β-Ge3N4 (P63/m), +1.5% biaxial strain in the (0001) plane by DFT-PBEsol → a-axis length 8.178 angstrom, c 3.065 angstrom, crystal density 5.125 g/cc, average nearest-neighbor distance ⟨d_NN⟩ 1.848 angstrom, shortest N nearest-neighbour distance 1.847 angstrom, maximum distance from N to its first-shell neighbors 1.869 angstrom; vs experimental value: unstrained Ge3N4 (rhombohedral, R-3): density 5.25 g/cm³ (pycnometry); unstrained Ge3N4 (β, P63/m): a = 8.032, c = 3.078 Å